When an anatase TiO2 supercell of 16 formula units with 1 Ba substituting for Ti and 2 F for O (most stable of the configurations tested, unstressed P-4m2 structure, axes as in ideal anatase with a ≤ b) is calculated with DFT (PBEsol) (remark: not checked against measurements), the lattice constant a is 3.773 Å, the lattice constant b is 3.773 Å, the lattice constant c is 10.154 Å and the volume per formula unit is 36.14 Å³.
When the H3PO4-assisted Si-N hydrolysis step in aqueous etching of SiCN (modeled by the Si(CH3)2(NH2)-NHSiH3 cluster) (extra explicit waters: 3, etchant: 1 M, mechanism: associative) is calculated with r²SCAN-D4/SMD//B3LYP-D4 (remark: this method missed its lab check), the Gibbs energy of the reactant complex relative to the separated reactants (25 °C) is -23.7 kJ/mol, the Gibbs energy of the first transition state relative to the separated reactants (Si-O forms, 25 °C) is 16.9 kJ/mol, the Gibbs energy of the first intermediate relative to the separated reactants (adduct, 25 °C) is 1.3 kJ/mol, the Gibbs energy of the second transition state relative to the separated reactants (2 H transfers, 25 °C) is 13.5 kJ/mol, the Gibbs energy of the second intermediate relative to the separated reactants (adduct, 25 °C) is -36.1 kJ/mol and the Gibbs energy of the third transition state relative to the separated reactants (Si-N breaks, 25 °C) is -23.0 kJ/mol.
When the double-layer Shockley stacking fault (6,2) on the (0001) basal plane of carborundum (SiC) (space group P6_3mc) (4H structure, Zhdanov numbers read going to the Si-terminated face, 10×10²⁰ valence-band holes per cubic centimetre) is calculated with LDA on r²SCAN geometries (remark: not checked against measurements), the fault energy is 24.2 mJ/m².
When an O atom (bonded to 2 In and 1 Ga; 2.87 Å from the defect) at an O vacancy holding one H (charge +1; as H on metal; the missing O was bonded to 1 In and 2 Ga; nearest metals Ga at 1.7 Å, In at 2.2 Å, Ga at 2.8 Å, In at 3.4 Å and Ga at 3.6 Å) in amorphous In-Ga oxide (In:Ga = 1:1) is calculated with r2SCAN meta-GGA (remark: such values missed their lab check; a learned potential made the glass; includes a lasting rearrangement of the glass), the quadrupole coupling C_Q of ¹⁷O is 5.36 MHz and the field-gradient asymmetry η is 0.81.
When an isolated Zr⁰–Ag⁰ atom pair (lowest potential curve found, separated-atom asymptote set to zero) is calculated with scalar-relativistic r²SCAN (remark: not checked against measurements), the interaction energy (0.7 Å apart) is 929.5 eV, the interaction energy (0.8 Å apart) is 551.1 eV, the interaction energy (0.9 Å apart) is 329.0 eV and the interaction energy (1 Å apart) is 201.8 eV.
We ran HSE06 ΔSCF on an N atom (bonded to 1 H at 1.01 Å and 2 Si at 1.73 to 1.75 Å; bonded to the added H; 0.7 Å into the 4H-SiC from the interface) at a Si vacancy with added 4 H (charge 0; 1.9 Å into the 4H-SiC from the interface) in a stack of nitrided SiO2 on 4H-SiC(11-20) (remark: atoms' shifts narrowly missed their lab check; one small model of the interface) and found that its core-level N 1s binding-energy shift (relative to the same atom without the defect) is 0.50 eV.
When CH3CH2OH* dissociation to CH3CH2O* + H* on Cl/Rh(111) with 6.0 Cl atoms/nm² (surface cell area 1.01 nm²) is calculated with RPBE//rev-vdW-DF2 (remark: not checked against measurements), the reaction energy (each species adsorbed separately) is 0.73 eV.
We ran ωB97M-V//ωB97X-D3(BJ) on the gas-phase ion-pair formation e⁻ + tfac → CH3C(O)CHCO⁺ + CF3⁻ + e⁻ (parent molecule: the neutral radical of the trifluoroacetylacetonato ligand) (remark: not checked against measurements) and found that its thermochemical threshold energy at 0 K is 8.86 eV.
We ran r2SCAN meta-GGA on an O atom (bonded to 1 In and 2 Ga at 1.85 to 2.19 Å) in amorphous InGaZnO4 (defect-free, quenched sample 3) (remark: such values missed their lab check; a learned potential made the glass) and found that its quadrupole coupling C_Q of ¹⁷O is 4.13 MHz and its field-gradient asymmetry η is 0.42.
We ran PBEsol ΔSCF on r²SCAN+rVV10 geometries on a C atom (in a molecule with no bond to the surface; bonded to 2 H and 2 C; one of 2 alike) of intact adsorbed trimethyl(pyrrolidino)silane on amorphous SiO2 with 4.1 OH per nm² (coverage 0.69 per nm²) (remark: not checked against measurements; one small patch, and a learned potential made the glass; the surface is metastable, as it has a lower form; at best metastable, as a reacted form is lower) and found that its core-level C 1s binding-energy shift (relative to C bonded to 2 H and 2 C in gaseous SiMe3(NC4H8)) is -0.33 eV.
We ran r²SCAN+rVV10 on the reaction SiF4(g) → SiF3* + F* (dissociative adsorption) at the two atoms of one dimer (bare Si and bare Si) on (001)-oriented Si with an otherwise H-saturated 2×1 surface reconstruction (2.36 nm² supercell) and found that its change in the cell's outward dipole (at the transition state, from the surface before the step) is -0.28 e Å, its Hirshfeld charge of the reacting F atom (at the transition state) is -0.11 e and its change in the cell's outward dipole (with the products adsorbed, from the surface before the step) is -0.34 e Å.
We ran ωB97M-V/SMD//B3LYP-D4 with no outer waters on [Cr(C3H4N2)(H2O)5]³⁺ in aqueous solution (octahedral, quartet, ligand bound by 1 ring N, protonated at ring N; ligand, in any protonation state: imidazole) and found that its HOMO energy is -9.675 eV, its LUMO energy (may be a diffuse state) is -0.396 eV, its continuum solvation energy is -1801.1 kJ/mol and its dipole moment (about the center of mass) is 10.91 D.